First-principles data

r2SCAN+rVV10 run on S-covered W(110) at a coverage of 7.1 S atoms/nm², starting from the clean surface, A = 0.85 nm² per surface cell (remark: from a provisional projection) finished: arithmetic mean of the S-W ICOHP over added S atoms bonded to 3 W = -3.40 eV, mean S-W bond order (ICOBI) for added S bonded to 3 W = 0.55